Simulation summary

Within PBEsol, Re2C (P63/mmc) (remark: not checked against measurements) is found to have a product ρλ of resistivity and mean free path (constant mean free path, along a) of 15.7 ×10⁻¹⁶ Ω m², a product ρλ of resistivity and mean free path (constant mean free path, along c) of 6.60 ×10⁻¹⁶ Ω m² and a product ρλ of resistivity and mean free path (constant mean free path, averaged over directions) of 10.8 ×10⁻¹⁶ Ω m².

Within PBEsol, Zr3Au2Al (Fd-3m) (r2SCAN structure) is found to have a product ρλ of resistivity and mean free path (constant mean free path) of 29.0 ×10⁻¹⁶ Ω m².

SrAu2Ga2 (P4/nmm) (r2SCAN structure) was studied in r2SCAN + SOC, where its product ρλ of resistivity and mean free path (constant mean free path, along a) equals 11.2 ×10⁻¹⁶ Ω m², its product ρλ of resistivity and mean free path (constant mean free path, along c) equals 38.8 ×10⁻¹⁶ Ω m² and its product ρλ of resistivity and mean free path (constant mean free path, from the conductivity's mean over directions) equals 14.7 ×10⁻¹⁶ Ω m².

Within PBEsol, SrCa2In2Ge (Cmcm) (r2SCAN structure, axes a < b < c) is found to have a product ρλ of resistivity and mean free path (constant mean free path, along a) of 14.9 ×10⁻¹⁶ Ω m², a product ρλ of resistivity and mean free path (constant mean free path, along b) of 78.3 ×10⁻¹⁶ Ω m², a product ρλ of resistivity and mean free path (constant mean free path, along c) of 91.4 ×10⁻¹⁶ Ω m² and a product ρλ of resistivity and mean free path (constant mean free path, from the conductivity's mean over directions) of 33.0 ×10⁻¹⁶ Ω m².

CsCl-type HfOs (r2SCAN structure) was studied in PBEsol, where its product ρλ of resistivity and mean free path (constant mean free path) equals 23.5 ×10⁻¹⁶ Ω m².

Within r2SCAN + SOC, Li2IrIn (F-43m) (remark: not checked against measurements) is found to have a product ρλ of resistivity and mean free path (constant mean free path) of 11.8 ×10⁻¹⁶ Ω m².

Ga (Cmcm) was studied in r2SCAN (remark: not checked against measurements; the lattice has imaginary phonons at 295 K in one or more functionals), where its product ρλ of resistivity and mean free path (constant mean free path, along a) equals 8.35 ×10⁻¹⁶ Ω m², its product ρλ of resistivity and mean free path (constant mean free path, along b) equals 8.21 ×10⁻¹⁶ Ω m², its product ρλ of resistivity and mean free path (constant mean free path, along c) equals 5.67 ×10⁻¹⁶ Ω m² and its product ρλ of resistivity and mean free path (constant mean free path, averaged over directions) equals 7.18 ×10⁻¹⁶ Ω m².

Within LAK, MgNiGe (Pnma) (remark: not checked against measurements) is found to have a product ρλ of resistivity and mean free path (constant mean free path, along a) of 21.2 ×10⁻¹⁶ Ω m², a product ρλ of resistivity and mean free path (constant mean free path, along b) of 10.2 ×10⁻¹⁶ Ω m², a product ρλ of resistivity and mean free path (constant mean free path, along c) of 15.4 ×10⁻¹⁶ Ω m² and a product ρλ of resistivity and mean free path (constant mean free path, averaged over directions) of 14.3 ×10⁻¹⁶ Ω m².

Within PBEsol, WNiP2 (P63/mmc) (r2SCAN structure) is found to have a product ρλ of resistivity and mean free path (constant mean free path, along a) of 20.2 ×10⁻¹⁶ Ω m², a product ρλ of resistivity and mean free path (constant mean free path, along c) of 18.6 ×10⁻¹⁶ Ω m² and a product ρλ of resistivity and mean free path (constant mean free path, from the conductivity's mean over directions) of 19.6 ×10⁻¹⁶ Ω m².

Within r2SCAN + SOC, LaPd2Al2 (P4/nmm) (r2SCAN structure) is found to have a product ρλ of resistivity and mean free path (constant mean free path, along a) of 9.95 ×10⁻¹⁶ Ω m², a product ρλ of resistivity and mean free path (constant mean free path, along c) of 36.8 ×10⁻¹⁶ Ω m² and a product ρλ of resistivity and mean free path (constant mean free path, from the conductivity's mean over directions) of 13.1 ×10⁻¹⁶ Ω m².

Within PBEsol, Hf3Ni4Ge4 (Immm) (r2SCAN structure, axes a < b < c) is found to have a product ρλ of resistivity and mean free path (constant mean free path, along a) of 27.6 ×10⁻¹⁶ Ω m², a product ρλ of resistivity and mean free path (constant mean free path, along b) of 38.2 ×10⁻¹⁶ Ω m², a product ρλ of resistivity and mean free path (constant mean free path, along c) of 62.5 ×10⁻¹⁶ Ω m² and a product ρλ of resistivity and mean free path (constant mean free path, from the conductivity's mean over directions) of 38.3 ×10⁻¹⁶ Ω m².

NbRhP (Pnma) (r2SCAN structure, axes b < a < c) was studied in LAK, where its product ρλ of resistivity and mean free path (constant mean free path, along a) equals 18.3 ×10⁻¹⁶ Ω m², its product ρλ of resistivity and mean free path (constant mean free path, along b) equals 13.9 ×10⁻¹⁶ Ω m², its product ρλ of resistivity and mean free path (constant mean free path, along c) equals 17.9 ×10⁻¹⁶ Ω m² and its product ρλ of resistivity and mean free path (constant mean free path, from the conductivity's mean over directions) equals 16.4 ×10⁻¹⁶ Ω m².